Computed values

Compound, Space group, experimental value, Functional, Remark, Result
ZrWIr₆, P-6m2, -, DFT-r2SCAN, "metallic, and in good metals electrons carry most of the heat", electronic thermal conductivity LσT at 300 K (Wiedemann–Franz) 66 W/m·K; ratio of bulk modulus to shear modulus 1.74; longitudinal elastic wave velocity (vl) 5.43 km/s; transverse speed of sound 3.10 km/s; Debye sound velocity vD 3.44 km/s; Debye temperature θD 416 K; minimum lattice thermal conductivity κ_min 1.1 W/m·K
YHf₂N₃, P-3m1, -, DFT-r2SCAN, "metallic, and in good metals electrons carry most of the heat", electronic thermal conductivity LσT at 300 K (Wiedemann–Franz) 48 W/m·K; ratio of bulk modulus to shear modulus 1.42; longitudinal elastic wave velocity (vl) 6.55 km/s; transverse speed of sound 3.95 km/s; Debye sound velocity vD 4.37 km/s; Debye temperature θD 561 K; minimum lattice thermal conductivity κ_min 1.5 W/m·K
Sc₃Ge₂, P4/mbm, -, DFT-r2SCAN, "metallic, and in good metals electrons carry most of the heat", electronic thermal conductivity LσT at 300 K (Wiedemann–Franz) 11 W/m·K; ratio of bulk modulus to shear modulus 1.60; longitudinal elastic wave velocity (vl) 6.02 km/s; transverse speed of sound 3.52 km/s; Debye sound velocity vD 3.90 km/s; Debye temperature θD 428 K; minimum lattice thermal conductivity κ_min 0.99 W/m·K
HfTa₃Si₂, Fmm2, -, DFT-r2SCAN, "metallic, and in good metals electrons carry most of the heat", electronic thermal conductivity LσT at 300 K (Wiedemann–Franz) 22 W/m·K; ratio of bulk modulus to shear modulus 1.58; longitudinal elastic wave velocity (vl) 5.40 km/s; transverse speed of sound 3.17 km/s; Debye sound velocity vD 3.51 km/s; Debye temperature θD 410 K; minimum lattice thermal conductivity κ_min 1.0 W/m·K
YRuCu, Imma, -, DFT-r2SCAN, "metallic, and in good metals electrons carry most of the heat", electronic thermal conductivity LσT at 300 K (Wiedemann–Franz) 29 W/m·K; ratio of bulk modulus to shear modulus 2.90; longitudinal elastic wave velocity (vl) 4.92 km/s; transverse speed of sound 2.39 km/s; Debye sound velocity vD 2.69 km/s; Debye temperature θD 312 K; minimum lattice thermal conductivity κ_min 0.82 W/m·K
LaIr₂Al₂, I4/mmm, -, DFT-r2SCAN, "metallic, and in good metals electrons carry most of the heat", electronic thermal conductivity LσT at 300 K (Wiedemann–Franz) 35 W/m·K; ratio of bulk modulus to shear modulus 5.18; longitudinal elastic wave velocity (vl) 4.11 km/s; transverse speed of sound 1.61 km/s; Debye sound velocity vD 1.82 km/s; Debye temperature θD 204 K; minimum lattice thermal conductivity κ_min 0.57 W/m·K
Zr3Al, Pm-3m, -, DFT-r2SCAN, "metallic, and in good metals electrons carry most of the heat", electronic thermal conductivity LσT at 300 K (Wiedemann–Franz) 20 W/m·K; ratio of bulk modulus to shear modulus 1.73; longitudinal elastic wave velocity (vl) 5.52 km/s; transverse speed of sound 3.15 km/s; Debye sound velocity vD 3.50 km/s; Debye temperature θD 378 K; minimum lattice thermal conductivity κ_min 0.86 W/m·K
La₂GaSi₂, Immm, -, DFT-r2SCAN, "metallic, and in good metals electrons carry most of the heat", electronic thermal conductivity LσT at 300 K (Wiedemann–Franz) 11 W/m·K; ratio of bulk modulus to shear modulus 1.70; longitudinal elastic wave velocity (vl) 4.58 km/s; transverse speed of sound 2.63 km/s; Debye sound velocity vD 2.92 km/s; Debye temperature θD 302 K; minimum lattice thermal conductivity κ_min 0.66 W/m·K
BaCaNi₂Si₂, P4mm, -, r2SCAN+rVV10, "metallic, and in good metals electrons carry most of the heat", electronic thermal conductivity at 300 K from the Wiedemann–Franz law (PBEsol) 22 W/m·K; ratio of bulk modulus to shear modulus 1.37; longitudinal elastic wave velocity (vl) 3.78 km/s; transverse speed of sound 2.30 km/s; Debye sound velocity vD 2.54 km/s; Debye temperature θD 267 K; minimum lattice thermal conductivity κ_min 0.58 W/m·K
HfRuIrIn, F-43m, -, DFT-r2SCAN, "metallic, and in good metals electrons carry most of the heat", electronic thermal conductivity LσT at 300 K (Wiedemann–Franz) 52 W/m·K; ratio of bulk modulus to shear modulus 1.92; longitudinal elastic wave velocity (vl) 4.98 km/s; transverse speed of sound 2.76 km/s; Debye sound velocity vD 3.08 km/s; Debye temperature θD 359 K; minimum lattice thermal conductivity κ_min 0.90 W/m·K
CaCuIn2, Cmcm, -, DFT-r2SCAN, "metallic, and in good metals electrons carry most of the heat", electronic thermal conductivity LσT at 300 K (Wiedemann–Franz) 50 W/m·K; ratio of bulk modulus to shear modulus 1.58; longitudinal elastic wave velocity (vl) 4.12 km/s; transverse speed of sound 2.41 km/s; Debye sound velocity vD 2.67 km/s; Debye temperature θD 284 K; minimum lattice thermal conductivity κ_min 0.63 W/m·K
C15 ZrZn2, Fd-3m, "Debye temperature 327 K (cubic Laves, MgCu2 type, calorimetric, low-temperature heat capacity)", DFT-r2SCAN, "metallic, and in good metals electrons carry most of the heat", electronic thermal conductivity at 300 K from the Wiedemann–Franz law (PBEsol) 21 W/m·K; ratio of bulk modulus to shear modulus 1.55; longitudinal elastic wave velocity (vl) 5.33 km/s; transverse speed of sound 3.14 km/s; Debye sound velocity vD 3.48 km/s; Debye temperature θD 406 K; minimum lattice thermal conductivity κ_min 0.99 W/m·K
CaScCu₂Ge₂, P-3m1, -, DFT-r2SCAN, "metallic, and in good metals electrons carry most of the heat", electronic thermal conductivity at 300 K from the Wiedemann–Franz law (PBEsol) 18 W/m·K; ratio of bulk modulus to shear modulus 1.57; longitudinal elastic wave velocity (vl) 5.19 km/s; transverse speed of sound 3.05 km/s; Debye sound velocity vD 3.38 km/s; Debye temperature θD 382 K; minimum lattice thermal conductivity κ_min 0.91 W/m·K
Zr₆GaAl, P-6m2, -, DFT-r2SCAN, "metallic, and in good metals electrons carry most of the heat", electronic thermal conductivity LσT at 300 K (Wiedemann–Franz) 12 W/m·K; ratio of bulk modulus to shear modulus 2.22; longitudinal elastic wave velocity (vl) 5.06 km/s; transverse speed of sound 2.68 km/s; Debye sound velocity vD 3.00 km/s; Debye temperature θD 324 K; minimum lattice thermal conductivity κ_min 0.77 W/m·K
RhIrZn₄Si₂, P-6m2, -, DFT-r2SCAN, "metallic, and in good metals electrons carry most of the heat", electronic thermal conductivity LσT at 300 K (Wiedemann–Franz) 56 W/m·K; ratio of bulk modulus to shear modulus 2.30; longitudinal elastic wave velocity (vl) 5.36 km/s; transverse speed of sound 2.81 km/s; Debye sound velocity vD 3.14 km/s; Debye temperature θD 383 K; minimum lattice thermal conductivity κ_min 1.0 W/m·K
La2Pd2GeAs, P-6m2, -, DFT-r2SCAN, "metallic, and in good metals electrons carry most of the heat", electronic thermal conductivity LσT at 300 K (Wiedemann–Franz) 11 W/m·K; ratio of bulk modulus to shear modulus 2.85; longitudinal elastic wave velocity (vl) 4.24 km/s; transverse speed of sound 2.07 km/s; Debye sound velocity vD 2.33 km/s; Debye temperature θD 244 K; minimum lattice thermal conductivity κ_min 0.58 W/m·K
Sc5SeS5, C2/m, -, DFT-r2SCAN, "metallic, and in good metals electrons carry most of the heat", electronic thermal conductivity at 300 K from the Wiedemann–Franz law (PBEsol) 26 W/m·K; ratio of bulk modulus to shear modulus 1.53; longitudinal elastic wave velocity (vl) 6.71 km/s; transverse speed of sound 3.96 km/s; Debye sound velocity vD 4.39 km/s; Debye temperature θD 484 K; minimum lattice thermal conductivity κ_min 1.1 W/m·K
Heusler Ru2TiGa, Fm-3m, -, DFT-r2SCAN, "metallic, and in good metals electrons carry most of the heat", electronic thermal conductivity LσT at 300 K (Wiedemann–Franz) 29 W/m·K; ratio of bulk modulus to shear modulus 2.36; longitudinal elastic wave velocity (vl) 6.17 km/s; transverse speed of sound 3.21 km/s; Debye sound velocity vD 3.60 km/s; Debye temperature θD 445 K; minimum lattice thermal conductivity κ_min 1.2 W/m·K
Li2RhGa, F-43m, -, DFT-r2SCAN, "metallic, and in good metals electrons carry most of the heat", electronic thermal conductivity LσT at 300 K (Wiedemann–Franz) 88 W/m·K; ratio of bulk modulus to shear modulus 2.38; longitudinal elastic wave velocity (vl) 4.88 km/s; transverse speed of sound 2.53 km/s; Debye sound velocity vD 2.84 km/s; Debye temperature θD 358 K; minimum lattice thermal conductivity κ_min 1.0 W/m·K
PdIn, Pm-3m, -, DFT-r2SCAN, "metallic, and in good metals electrons carry most of the heat", electronic thermal conductivity LσT at 300 K (Wiedemann–Franz) 71 W/m·K; ratio of bulk modulus to shear modulus 3.82; longitudinal elastic wave velocity (vl) 4.14 km/s; transverse speed of sound 1.82 km/s; Debye sound velocity vD 2.06 km/s; Debye temperature θD 236 K; minimum lattice thermal conductivity κ_min 0.64 W/m·K
YZn₁₂, I4/mmm, -, DFT-r2SCAN, "metallic, and in good metals electrons carry most of the heat", electronic thermal conductivity LσT at 300 K (Wiedemann–Franz) 73 W/m·K; ratio of bulk modulus to shear modulus 1.57; longitudinal elastic wave velocity (vl) 4.88 km/s; transverse speed of sound 2.86 km/s; Debye sound velocity vD 3.17 km/s; Debye temperature θD 382 K; minimum lattice thermal conductivity κ_min 0.97 W/m·K
Ni2Ga2Ge, P-3m1, -, DFT-r2SCAN, "metallic, and in good metals electrons carry most of the heat", electronic thermal conductivity LσT at 300 K (Wiedemann–Franz) 54 W/m·K; ratio of bulk modulus to shear modulus 2.00; longitudinal elastic wave velocity (vl) 5.25 km/s; transverse speed of sound 2.88 km/s; Debye sound velocity vD 3.21 km/s; Debye temperature θD 399 K; minimum lattice thermal conductivity κ_min 1.1 W/m·K
BaPdInSn₂, I4mm, -, DFT-r2SCAN, "metallic, and in good metals electrons carry most of the heat", electronic thermal conductivity LσT at 300 K (Wiedemann–Franz) 31 W/m·K; ratio of bulk modulus to shear modulus 2.20; longitudinal elastic wave velocity (vl) 3.60 km/s; transverse speed of sound 1.92 km/s; Debye sound velocity vD 2.14 km/s; Debye temperature θD 212 K; minimum lattice thermal conductivity κ_min 0.46 W/m·K
Ti4InAlC2, P-6m2, -, DFT-r2SCAN, "metallic, and in good metals electrons carry most of the heat", electronic thermal conductivity LσT at 300 K (Wiedemann–Franz) 62 W/m·K; ratio of bulk modulus to shear modulus 1.24; longitudinal elastic wave velocity (vl) 7.58 km/s; transverse speed of sound 4.72 km/s; Debye sound velocity vD 5.20 km/s; Debye temperature θD 636 K; minimum lattice thermal conductivity κ_min 1.6 W/m·K